First-principles data

SrAgAl6 (P4/mmm)
functional: PET-OMat-S (machine-learned potential)
elastic constant C44: 26.30 GPa
ν_VRH: 0.310
vL (polycrystal): 5.115 km/s
isotropic aggregate VS: 2.684 km/s
Debye temperature (elastic): 323.9 K

Ga2CO (P-4m2)
functional: HSE06
maximum zone-centre vibrational frequency of the computational cell: 772.5 cm⁻¹

BaSrCa₂O₂Te₂ (P3m1, #156), +2.4% (0001) biaxial strain
functional: r2SCAN
ε⊥ (normal to the (0001) plane): -2.458 %

Sr₂Au₃Si (strontium gold silicide) (R-3m, #166)
functional: PET-OMat-S (machine-learned potential)
formation energy: -0.54 eV/atom

BaCu₂S₂ (barium copper sulfide) (I4₁/amd, #141), under biaxial strain of -3% in the (001) plane, other dimensions fixed
functional: PBEsol
remark: doubtful
average high-frequency dielectric constant: 6.696
mean long-wavelength refractive index: 2.588

SrLu₂Se₄ (strontium lutetium selenide) (Fd-3m, #227)
functional: PBEsol
cell volume per atom: 30.1 A^3/atom

intermetallic AuGa₂ (Ibam, #72)
functional: HSE06
near-Fermi-level density of states (DOS, window half-width ≈ 0.2 eV): 0.272 states/eV per atom

MgZn₄O₅ (magnesium zinc oxide) (C2/m, #12)
functional: rigid-ion Morse (force field)
remark: without LO-TO splitting
highest Γ-point phonon frequency: 670 cm⁻¹

Al₃BNP₃ (Cm, #8)
functional: LDA
remark: doubtful: it includes the strain energy of another functional's geometry
formation energy: -0.48 eV/atom

ZrNi5 (Cmmm)
functional: PET-OMat-S (machine-learned potential)
lowest ω_opt(Γ) (< 0 if imaginary): 130.0 cm⁻¹

CsNaZrF₆ (cesium sodium zirconium fluoride) (P312, #149)
functional: PBEsol
formation energy: -3.40 eV/atom

Sn₃SbO₄F₃ (R3, #146)
functional: HSE06
electron effective mass m*: 1.46 m0

L12 CrNi₃, +2% axial strain in the [001] direction
functional: HSE06
near-Fermi-level density of states (DOS, window half-width ≈ 0.2 eV): 0.599 states/eV per atom
spin polarisation near the Fermi level: 4.92 %
maximum atom-resolved spin moment: 3.247 μB

MgZn5S4Te2 (Cm), on the lattice of CdZn5S4Te2
functional: DD-r²SCANH
calculated Eg (direct): 2.443 eV

Ge₃Se₄O₂ (P1, #1), -2.4% (010) biaxial strain
functional: evGW0@PBEsol
calculated energy band gap: 2.53 eV

intermetallic TiZrCrRu (P4mm, #99)
functional: PBEsol
formation energy: -0.24 eV/atom

intermetallic BaCdPt₂Al (I-4m2, #119)
functional: HSE06
cell volume per atom: 22.6 A^3/atom

intermetallic CaRuNiGa₂ (I-4m2, #119)
functional: r²SCAN+rVV10
cell volume per atom: 17.2 A^3/atom

In₂PSb (R3m, #160), P = 6 GPa
functional: r2SCAN
volume change: -8.838 %

intermetallic Ba₂RuRhPb₂ (P-4m2, #115)
functional: BEEF-vdW
formation energy: -0.23 eV/atom

molybdenum(VI) sulfide (P6₃, #173)
functional: r2SCAN
cell volume per atom: 21.2 A^3/atom

BaSr₃AsBiO (I4mm, #107)
functional: PBEsol
remark: doubtful
average high-frequency dielectric constant: 9.300
mean long-wavelength refractive index: 3.050

In₃GaSbPAs₂ (Cm, #8)
functional: r2SCAN
cell volume per atom: 27.9 A^3/atom

Al3BP3As (Pmm2), +0.75% biaxial strain in the (001) plane
functional: r2SCAN
strain-induced change in total energy: 1.060 meV per atom
average in-plane stress (tensile positive): 1.198 GPa

intermetallic AuCu (Pm-3m, #221)
functional: r2SCAN
near-Fermi-level density of states (DOS, window half-width ≈ 0.2 eV): 0.274 states/eV per atom
average electron speed at the Fermi level: 13.03 10⁵ m/s
unscreened plasma energy averaged over polarisation directions: 9.022 eV
(ρλ)_avg over directions: 7.713 10⁻¹⁶ Ω m²

Sb2S2Se (R-3m), at 1 GPa
functional: r²SCAN+D3(BJ)
cell volume per atom: 24.5 A^3/atom

Ta2Nb2AsP3 (Cm)
functional: HSE03
enthalpy of mixing ΔH_mix from the Cm end members Nb₄AsP₃ and Ta₄AsP₃: -1.242 meV per atom

intermetallic ScZrIr₂ (Cmmm, #65)
functional: HSE06
calculated energy band gap: 0.00 eV

intermetallic MoCu₃ (Pmmm, #47)
functional: r2SCAN
remark: doubtful
near-Fermi-level density of states (DOS, window half-width ≈ 0.2 eV): 0.572 states/eV per atom

SrPH (R3m, #160)
functional: PBEsol
calculated energy band gap: 0.60 eV

PtAlSi (platinum aluminum silicide) (P4/nmm, #129), using the PtGaSi cell parameters
functional: PBEsol
300 K lattice-scattering resistivity in the basal plane: 14.31 micro-ohm cm
c-axis electron-phonon resistivity at 300 K: 22.62 micro-ohm cm
λe-ph: 0.653
conduction-electron mean free path at 300 K: 7.601 nm

Lu2AlSn3O6 (C2/m), on the lattice of Lu2ScSn3O6
functional: MACE-MPA-0 (machine-learned potential)
remark: without LO-TO splitting
highest Γ-point phonon frequency: 460 cm⁻¹